Computed values

We ran PBEsol on orthorhombic CuNa2As (Cmcm) and found that its G_VRH is 20.12 GPa, its Young's modulus (Voigt–Reuss–Hill average) is 50.26 GPa, its Poisson's ratio from the Hill-averaged bulk and shear moduli is 0.249, its longitudinal sound velocity v_l (polycrystalline) is 4.021 km/s, its transverse acoustic velocity v_T in polycrystalline form is 2.325 km/s and its θ_D from elastic constants is 280.4 K.
We ran PET-OMAD-S (machine-learned potential) on rhombohedral Ti3Hf4CN6 (R3m) and found that its G_VRH is 161.3 GPa, its Young's modulus (Voigt–Reuss–Hill average) is 399.2 GPa, its elastic stiffness constant C11 is 457.5 GPa, its elastic stiffness constant C12 is 136.7 GPa, its elastic stiffness constant C13 is 168.8 GPa and its elastic stiffness constant C33 is 421.5 GPa.
When hexagonal In6AuCuPt4La6 (P-62m) is calculated with PET-MAD-S 1.6 (machine-learned potential), the G_VRH is 37.62 GPa, the Young's modulus (Voigt–Reuss–Hill average) is 97.07 GPa, the elastic stiffness constant C11 is 119.5 GPa, the elastic stiffness constant C12 is 42.40 GPa, the elastic stiffness constant C13 is 62.98 GPa and the elastic stiffness constant C33 is 120.4 GPa.
We ran SevenNet-l3i5 (machine-learned potential) on triclinic CuMg2As2O8 (P-1) and found that its G_VRH is 34.95 GPa, its Young's modulus (Voigt–Reuss–Hill average) is 89.44 GPa, its Poisson's ratio from the Hill-averaged bulk and shear moduli is 0.279, its longitudinal sound velocity v_l (polycrystalline) is 5.377 km/s, its transverse acoustic velocity v_T in polycrystalline form is 2.975 km/s and its θ_D from elastic constants is 423.9 K.
When monoclinic Al4GaIn3Sb7As (Pm) is calculated with MACE-MPA-0 (machine-learned potential), the G_VRH is 21.74 GPa, the Young's modulus (Voigt–Reuss–Hill average) is 56.43 GPa, the highest Gamma-point phonon wavenumber of the calculated cell is 311.3 cm⁻¹, the mixing energy relative to In3GaAl4Sb8 and In3GaAl4As8 in the Pm structure is 5.186 meV atom⁻¹, the Poisson's ratio from the Hill-averaged bulk and shear moduli is 0.298 and the hardness (Vickers, empirical estimate) is 3.283 GPa.
When Sn3SiGe4C8 (Fmm2) is calculated with PET-OMat-S (machine-learned potential), the G_VRH is 117.5 GPa, the Young's modulus (Voigt–Reuss–Hill average) is 279.2 GPa, the highest Gamma-point phonon wavenumber of the calculated cell is 751.6 cm⁻¹, the mixing energy relative to SiGeC2 and SnGeC2 in the P-4m2 structure is 7.799 meV atom⁻¹, the Poisson's ratio from the Hill-averaged bulk and shear moduli is 0.188 and the hardness (Vickers, empirical estimate) is 17.74 GPa.
We ran r2SCAN on LiYS2 (I41/amd) and found that its G_VRH is 39.29 GPa, its Young's modulus (Voigt–Reuss–Hill average) is 96.09 GPa, its elastic stiffness constant C11 is 158.3 GPa, its elastic stiffness constant C12 is 34.41 GPa, its elastic stiffness constant C13 is 26.61 GPa and its elastic stiffness constant C33 is 69.57 GPa.
When hexagonal CuPd3 (P63/mmc) is calculated with MACE-MPA-0 (machine-learned potential), the G_VRH is 42.72 GPa, the Young's modulus (Voigt–Reuss–Hill average) is 116.3 GPa, the elastic stiffness constant C11 is 207.9 GPa, the elastic stiffness constant C12 is 125.3 GPa, the elastic stiffness constant C13 is 88.77 GPa and the elastic stiffness constant C33 is 241.0 GPa.
We ran SevenNet-0 (machine-learned potential) on trigonal GaSrNaF6 (P312) and found that its G_VRH is 23.89 GPa, its Young's modulus (Voigt–Reuss–Hill average) is 62.37 GPa, its elastic stiffness constant C11 is 85.89 GPa, its elastic stiffness constant C12 is 41.46 GPa, its elastic stiffness constant C13 is 40.70 GPa and its elastic stiffness constant C33 is 67.20 GPa.
When tetragonal Bi2CdSrK2 (P-4m2) is calculated with PBEsol, the G_VRH is 9.98 GPa, the Young's modulus (Voigt–Reuss–Hill average) is 25.49 GPa, the mixing energy relative to KSrBi and KCdBi in the P4/nmm structure is -29.57 meV atom⁻¹, the Poisson's ratio from the Hill-averaged bulk and shear moduli is 0.277, the longitudinal sound velocity v_l (polycrystalline) is 2.506 km/s and the transverse acoustic velocity v_T in polycrystalline form is 1.392 km/s.
When hexagonal GaNi6Mn (P-6m2) is calculated with PET-OMat-S (machine-learned potential), the G_VRH is 68.94 GPa, the Young's modulus (Voigt–Reuss–Hill average) is 181.4 GPa, the elastic stiffness constant C11 is 268.0 GPa, the elastic stiffness constant C12 is 129.9 GPa, the elastic stiffness constant C13 is 93.63 GPa and the elastic stiffness constant C33 is 306.6 GPa.
We ran PET-OMAD-S (machine-learned potential) on cubic BiIn2Zr12Sb (Fm-3) and found that its G_VRH is 35.36 GPa, its Young's modulus (Voigt–Reuss–Hill average) is 94.44 GPa, its highest Gamma-point phonon wavenumber of the calculated cell is 207.8 cm⁻¹, its mixing energy relative to Zr6InBi and Zr6InSb in the Pm-3 structure is -1.384 meV atom⁻¹, its Poisson's ratio from the Hill-averaged bulk and shear moduli is 0.336 and its longitudinal sound velocity v_l (polycrystalline) is 4.244 km/s.